Simulation summary

- gas-phase ligand-exchange reaction MoO2I2 + BH3 → MoH(O)2I + BH2I: ωB97X-D3(BJ) Mo-H distance (new bond in the first product) 1.70 Å, Mo-H Mayer bond order (new bond in the first product) 0.93, Hirshfeld charge on the Mo in the first product 0.79 e, B-I distance (new bond in the second product) 2.10 Å, B-I Mayer bond order (new bond in the second product) 1.36, Hirshfeld charge on the B in the second product 0.12 e